First-principles data

KBaBi [P-62m]
functional: HSE06 hybrid DFT
mean atomic volume: 45 Å³/atom

Ag2O3 [Fdd2]
functional: r²SCAN+rVV10
computed lowest direct bandgap: 0.87 eV